Formula	Space group	System	Functional	Remark	Result
a-Ga-Zn-O (cation ratio Ga:Zn = 1:2)	-	Zn atom (bonded to 4 O at 1.91 to 2.12 Å) (the lower in coupling of 2 such), defect-free, quenched sample 7	r²SCAN with semicore states	such values missed their lab check; a learned potential made the glass	C_Q (e²qQ/h) of ⁶⁷Zn -25.4 MHz
SiCH3 on the Si-terminated (110) surface of Mo5Si3	-	-	RPBE//rev-vdW-DF2	the same calculation in rev-vdW-DF2 missed its lab check	ΔE_f (vs. CH4(g), SiH4(g), H2(g)) 0.07 eV
β-Si3N4(10-10) with 4.5 NH2 and 4.5 NH per nm², after adsorbing 6.0 HF per nm²	-	removal of one surface atom as NH3(g), 1.32 nm² cell	HSE06//r²SCAN+rVV10	not checked against measurements; an upper bound	lowest removal energy found among the sites, with any ligands supplied by the surface 0.34 eV
PbZrO3	Pbam	Fe on Zr's site	HSE	less sure for a partly filled d or f shell; a charge may not be stable; the carriers may be the host's own; the host's gap is unsure; this method missed its lab check	(+4/+3) thermodynamic transition level above the valence band edge 0.04 eV; (+4/+3) thermodynamic transition level below the conduction band edge 3.88 eV
dissociation of adsorbed NH3 into NH2* and H* on Ir(111) bearing 1.9 hexafluoroacetylacetonate per nm²	-	1.61 nm² cell, hfac: hexafluoroacetylacetonate	harmonic transition-state theory on rev-vdW-DF2	this method missed its lab check on clean surfaces' barriers; any barrier to entering the layer is left out	log10 of the reactive sticking coefficient at 300 °C, neglecting site blocking by the layer -3.1
reaction of adsorbed Rh(CH2CHCH2)(CO)2 with adsorbed hydrogen to form adsorbed Rh(CO)2 and adsorbed CH3CHCH2 on Al/Rh-terminated RhAl(110) carrying 7.9 preadsorbed H atoms per nm²	-	1.01 nm² cell	harmonic transition-state theory on rev-vdW-DF2	this method missed its lab check on clean surfaces' barriers; the barrier may be too low, as DFT didn't follow the whole path; DFT didn't follow the whole path; may be too fast, as any rise to the separated fragments isn't counted	log10 of the site-normalized forward rate constant in s⁻¹ at unit coverages, 200 °C 4.6; log10 of the site-normalized forward rate constant in s⁻¹ at unit coverages, 300 °C 6.1; log10 of the site-normalized forward rate constant in s⁻¹ at unit coverages, 400 °C 7.1
H-Si(110) surface with each top Si atom singly terminated	-	etch step (*Si)(*SiH)Si(OH)2 + H2O2(g) → (*Si)Si(OH)3 + *SiH(OH) (H2O2 breaking the Si-Si chain bond; once the site has reacted with 1 H2O), 1.25 nm² cell	r²SCAN+rVV10	-	zero-point energy correction to the reaction energy relative to the separated reactants 0.07 eV
interstitial H in amorphous In-Ga-Zn oxide (In:Ga:Zn = 4:1:1)	-	174-atom sample no. 7	r²SCAN + transition-state theory	a learned potential made the glass; the activation energy is too high, to judge by measurements; corrected for the glass's own relaxation	activation energy of the defect's diffusivity at charge +1, 100 to 400 °C 0.79 eV; base-10 logarithm of the diffusivity prefactor D_0 in cm²/s in the +1 charge state, 100–400 °C -2.7
amorphous InGaZnO4	-	reaction Zn-O + H2S → Zn-SH + H-O of one molecule with one Zn-O bond, lowest found in a search over such bonds	r²SCAN+rVV10	this method missed its lab check on reaction energies; a learned potential made the glass; the search is unsure in glasses with a metal; the attacked bond doesn't fully break	energy change on reaction, starting from the free gas and the gas-free glass (negative when favoured) -0.32 eV
bilayer of GaSe-type Ga2SSe (Se-Ga-Ga-S from the bottom) on GaS in AbbA BaaB stacking	-	sites lettered from the bottom, anions in capitals, strained to a common lattice	optB86b-vdW	not checked against measurements	electrostatic potential difference (vacuum above minus vacuum below) -239.0 mV; rigid-layer shear (C) mode frequency 14.2 cm⁻¹; rigid-layer LBM frequency 29.0 cm⁻¹
In-Ga-Zn oxide (amorphous, 5:1:3 metal atomic ratio)	-	Zn atom (neighbours O at 1.93, 1.96, 2.02 and 2.07 Å; nearest metal Zn at 3.00 Å; 3.52 Å from the defect) at interstitial H (charge +1; as a hydroxyl; nearest metals Zn at 2.4 Å, Ga at 2.4 Å, In at 2.4 Å, In at 2.5 Å and Zn at 2.6 Å)	HSE06 on r²SCAN geometries	such values missed their lab check; a learned potential made the glass; the sign means little, as η is near 1	C_Q (e²qQ/h) of ⁶⁷Zn -26.9 MHz; electric-field-gradient (EFG) asymmetry η 0.86
ferroelectric orthorhombic HfO2	-	N substituting for O (N_{O}), on the O site with 3 Hf neighbours at a mean 2.10 Å, net spin 1 μB at charge +2 and 0 μB at charge +1, in a metastable form at charge +1	DD-r²SCAN	such values missed their lab check	vertical photoluminescence energy for electron capture at charge +2 3.06 eV; Franck-Condon photoionization energy for electron release from charge +1 5.63 eV; photon energy of vertical emission on hole capture at charge +1, if radiative 1.25 eV; E_abs for hole photoemission to the valence band from q = +2 (vertical) 3.81 eV
adsorbate-free amorphous Al2O3	-	one impact of a neutral 15 eV Ar atom, incident along the normal, aimed at a point 0.1 Å from the highest atom, which is O, on a line that passes 0.10 Å from O at the top and 1.49 Å from Al 0.5 Å below the top, slab at 0 K, at the moment of the greatest force on the projectile	RPBE on r²SCAN geometries	not checked against measurements; one trajectory, not a mean; a learned potential made the glass	E_pot relative to the resting slab plus the isolated projectile 5.79 eV
the reaction H2O2* → 2 OH* on Co(0001)	-	-	r²SCAN+rVV10//rev-vdW-DF2	the same calculation in rev-vdW-DF2 missed its lab check; only an estimate, as no saddle converged	transition-state energy relative to the adsorbed reactant 0.17 eV; apparent activation barrier, referenced to the gas-phase reactant -0.51 eV
IrSi	Pnma	Bi migration by the vacancy mechanism, on Si's site, paired with a vacancy of Si, axes b < a < c	RPBE on r²SCAN geometries	the same calculation in r2SCAN missed its lab check; an upper bound	Q at fixed vacancy concentration 0.81 eV
low-k organosilicate cluster model Si(CH3)2O(SiH2O)3 (ring), Si-O bond of Si(CH3)2-O, aqueous cleavage by HF2⁻	-	3 further explicit waters, etchant at 1 mol/L, associative path	r²SCAN-D4/SMD//B3LYP-D4	this method missed its lab check; the change with temperature is unreliable	log10 of the pseudo-first-order Eyring rate constant per bond in s⁻¹ at 80 °C and 1 mol/L etchant 1.1